Cu9In4 (P-43m, cubic), under an applied pressure of 5 GPa by MN12-SX → electronic density of states near the Fermi level (within about 0.4 eV) 0.141 states/eV per atom
KZr2PbO6 (C2/c, monoclinic) by DFT-r2SCAN → electronic density of states near the Fermi level (within about 0.4 eV) 0.216 states/eV per atom
Ti2PtSiGe (I4/m, tetragonal) by optB88-vdW → electronic density of states near the Fermi level (within about 0.4 eV) 0.686 states/eV per atom
Nb3PtO8 (Cm) by r²SCAN+rVV10 → electronic density of states near the Fermi level (within about 0.4 eV) 0.352 states/eV per atom
Ca4Ag4Bi3Sb (I4mm, tetragonal) by DFT (LDA) → electronic density of states near the Fermi level (within about 0.4 eV) 0.115 states/eV per atom
Y2NiPdAs2 (Pmc2_1, orthorhombic), +1.6% axial strain along [010] at fixed cross-section by DFT-r2SCAN → electronic density of states near the Fermi level (within about 0.4 eV) 0.356 states/eV per atom, strain energy Es 2.840 meV per atom, uniaxial stress σ (positive in tension) 3.060 GPa
CaPt3CuB (P6/mmm, hexagonal) by DFT-r2SCAN → electronic density of states near the Fermi level (within about 0.4 eV) 0.251 states/eV per atom
Hf3Zr2TaN6 (P3m1, trigonal) by DFT-HSE06 → electronic density of states near the Fermi level (within about 0.4 eV) 0.219 states/eV per atom